Calculated properties

With r2SCAN+rVV10, we obtain for the reaction Si-CH3 + NH3 → Si-NH2 + CH4 of one molecule with one Si-CH3 bond in amorphous hydrogenated silicon carbonitride (a-SiCN:H) containing 39 at.% hydrogen (Si36N22C28H54 model) (for one representative 1.87 Å Si–C bond, attacked Si coordinated by 1 N and 3 C, leaving C by 3 H and 1 Si, at 105°, 113° and 116° to the breaking bond) (remark: not checked against measurements; the glass is a bond-switching model) an energy of the pre-reaction complex relative to the gas-phase molecule and the bare glass of 1.37 eV.
With HSE06-D3(BJ)//r2SCAN+rVV10, we obtain for the reaction SiH2Br2(g) → SiH2Br* + Br* (dissociative adsorption) at two bonded surface atoms (bare Si and bare Si) on otherwise H-covered Si(110) (1.25 nm² cell) (remark: r2SCAN+rVV10 missed its lab check on barriers) an intrinsic activation energy (adsorbed state to transition state) of 0.00 eV, a transition-state energy relative to the separated reactants of -0.69 eV, a ΔE‡_rev of 2.10 eV and an overall reaction barrier, taken as the largest uphill energy difference from any earlier to any later state of 0.00 eV.